DFT results

At the RPBE level, θ-CuAl2 with Ti substituted on Al sites at the (101)[010] symmetric tilt grain boundary (one solute atom per 0.92 nm²) (remark: not checked against measurements; a lower structure of the clean boundary exists) shows a ΔW_sep per solute atom (Rice-Wang), solute at the most stable site of either fracture surface, negative for embrittlement of 0.24 eV.
At the RPBE level, P substituting for Ru at the coincidence interface of RuAl(110) with Ti-terminated TiN(111) (one solute atom per 1.64 nm², matched at 13:21 surface cells, rotated by 11.3°, TiN strained by 1.7% and -1.2%) (remark: the same calculation in r2SCAN missed its lab check; an idealized interface, with no sites tried inside the TiN; a lower, rearranged form isn't counted; the conductor would break within itself first) shows a Rice-Wang embrittlement energy per solute atom, signed negative for embrittlers and positive for cohesion enhancers, solute ending up on the RuAl fracture surface of -1.16 eV.
According to GGA-PBEsol, Sn segregant at the Ti-terminated Mo(110)/TiN(111) coincidence interface (one solute atom per 0.98 nm², matched at 14:13 surface cells, rotated by 0.8°, TiN strained by 0.2% and -2.7%) (remark: the same calculation in r2SCAN missed its lab check; an idealized interface, with no sites tried inside the TiN) has a Rice-Wang embrittlement energy per solute atom, signed negative for embrittlers and positive for cohesion enhancers, solute ending up on the TiN fracture surface of -0.84 eV.
According to GGA-PBEsol, Ir Σ5 (001) twist GB (fcc) with N (one solute atom per 0.74 nm²) (remark: only its sign in r2SCAN was checked against measurements) has a Rice-Wang embrittlement energy per solute atom, signed negative for embrittlers and positive for cohesion enhancers, solute not redistributed after cleavage of -2.06 eV.
According to r²SCAN, interfacial Ti in the Cu(111)/SiO2(0001) coincidence interface (crystalline SiO2, α-quartz structure, O-terminated) (one solute atom per 0.66 nm², matched at 4:1 surface cells, rotated by 0°, SiO2 strained by 2.8% and 2.8%) (remark: this method missed its lab check; an idealized interface, with no sites tried inside the SiO2; the conductor would break within itself first; the bare oxygen-rich face may have a lower form) has a solute-induced change in the work of separation per solute atom in the Rice-Wang model, solute on the Cu side after fracture (negative = embrittling) of 2.78 eV and a ΔW_sep per unit area, solute staying with the Cu slab on separation of 0.67 J/m^2.
According to r²SCAN, Ta at the Σ11 (113) symmetric tilt grain boundary about [1-10] in bcc Mo (one solute atom per 0.99 nm²) (remark: only its sign was checked against measurements) has a ΔW_sep per solute atom (Rice-Wang), solute at the most stable site of either fracture surface, negative for embrittlement of 0.48 eV and a change in ideal work of separation per area, solute in its most stable free-surface site on either side of 0.08 J/m^2.
According to r²SCAN, Si at the coincidence interface of Rh(111) with Si-terminated 3C-SiC(111) (one solute atom per 0.75 nm², matched at 4:3 surface cells, rotated by 30°, SiC strained by 0.7% and 0.7%) (remark: this method missed its lab check; an idealized interface, with no sites tried inside the SiC; the conductor would break within itself first; includes a transfer of charge that parted faces wouldn't have) has a Rice-Wang embrittlement energy per solute atom, signed negative for embrittlers and positive for cohesion enhancers, solute ending up on the SiC fracture surface of 0.56 eV and a change in work of separation per unit area, solute on the SiC fracture surface of 0.12 J/m^2.
According to GGA-PBEsol, Mo substituting for Sc at the Σ5 (210)[001] symmetric tilt grain boundary in L12 Al3Sc (one solute atom per 1.12 nm²) (remark: not checked against measurements) has a ΔW_sep per solute atom (Rice-Wang), solute at the most stable site of either fracture surface, negative for embrittlement of -0.22 eV.
At the RPBE level, O at the coincidence interface of Cu(111) with N-terminated TiN(111) (one solute atom per 0.66 nm², matched at 4:3 surface cells, rotated by 30°, TiN strained by -2.4% and -2.4%) (remark: the same calculation in r2SCAN missed its lab check; an idealized interface, with no sites tried inside the TiN) shows a solute-induced change in the work of separation per solute atom in the Rice-Wang model, solute on the Cu side after fracture (negative = embrittling) of -1.37 eV.
According to GGA-PBEsol, Si-doped Σ7 (0001) twist grain boundary in hcp Ru (one solute atom per 1.33 nm²) (remark: only its sign in r2SCAN was checked against measurements) has a ΔW_sep per solute atom (Rice-Wang), solute at the most stable site of either fracture surface, negative for embrittlement of -0.55 eV.
At the r2SCAN+rVV10 level, Al at the coincidence interface of Cu(111) with two sheets of graphene (one solute atom per 0.66 nm², matched at 12:13 surface cells, rotated by 16.1°, graphene strained by -1.5% and -1.5%) (remark: the same calculation in r2SCAN missed its lab check; an idealized interface, with no sites tried inside the graphene) shows a Rice-Wang cohesion enhancement per segregant atom on the graphene fracture face (negative values indicate embrittlement) of 3.67 eV and a change in the work of separation per area (solute on the graphene fracture surface) of 0.89 J/m².
At the RPBE level, interstitially dissolved H at the [1-10] symmetric tilt Σ3 (112) grain boundary in CsCl-type NiAl (one solute atom per 0.80 nm²) (remark: not checked against measurements) shows a ΔW_sep per solute atom (Rice-Wang), solute at the most stable site of either fracture surface, negative for embrittlement of -0.93 eV.